Computed values

| compound | space group | theory | result |
|---|---|---|---|
| Ba$_{2}$AgZn$_{2}$ | #12 | DFT-r2SCAN | absorptive part of the interband relative permittivity at 0.5 eV 79; absorptive part of the interband relative permittivity at 0.75 eV 52; absorptive part of the interband relative permittivity at 1 eV 35; absorptive part of the interband relative permittivity at 1.25 eV 25; absorptive part of the interband relative permittivity at 1.5 eV 18; absorptive part of the interband relative permittivity at 2 eV 8.7 |
| Zr$_{2}$Au$_{3}$ | #139 | DFT-r2SCAN | absorptive part of the interband relative permittivity at 0.5 eV 53; absorptive part of the interband relative permittivity at 0.75 eV 30; absorptive part of the interband relative permittivity at 1 eV 30; absorptive part of the interband relative permittivity at 1.25 eV 23; absorptive part of the interband relative permittivity at 1.5 eV 20; absorptive part of the interband relative permittivity at 2 eV 17 |
| LaMnAuGe$_{2}$ | #119 | DFT-r2SCAN | absorptive part of the interband relative permittivity at 0.5 eV 18; absorptive part of the interband relative permittivity at 0.75 eV 33; absorptive part of the interband relative permittivity at 1 eV 28; absorptive part of the interband relative permittivity at 1.25 eV 22; absorptive part of the interband relative permittivity at 1.5 eV 16; absorptive part of the interband relative permittivity at 2 eV 17 |
| YZr$_{5}$ | #8 | DFT-r2SCAN | absorptive part of the interband relative permittivity at 0.5 eV 68; absorptive part of the interband relative permittivity at 0.75 eV 62; absorptive part of the interband relative permittivity at 1 eV 43; absorptive part of the interband relative permittivity at 1.25 eV 35; absorptive part of the interband relative permittivity at 1.5 eV 32; absorptive part of the interband relative permittivity at 2 eV 28 |
| HfNbAu | #129 | DFT-r2SCAN | absorptive part of the interband relative permittivity at 0.5 eV 36; absorptive part of the interband relative permittivity at 0.75 eV 30; absorptive part of the interband relative permittivity at 1 eV 23; absorptive part of the interband relative permittivity at 1.25 eV 22; absorptive part of the interband relative permittivity at 1.5 eV 20; absorptive part of the interband relative permittivity at 2 eV 18 |
| ordered Mg$_{0.5}$Zn$_{1.5}$PtSi | #156 | DFT-r2SCAN | absorptive part of the interband relative permittivity at 3 eV 13; absorptive part of the interband relative permittivity at 5 eV 8.9 |
| CaCu$_{2}$Al$_{9}$ | #141 | DFT-r2SCAN | absorptive part of the interband relative permittivity at 3 eV 14; absorptive part of the interband relative permittivity at 5 eV 4.4 |
| V$_{2}$C | #62 | DFT-r2SCAN | absorptive part of the interband relative permittivity at 3 eV 21; absorptive part of the interband relative permittivity at 5 eV 8.9 |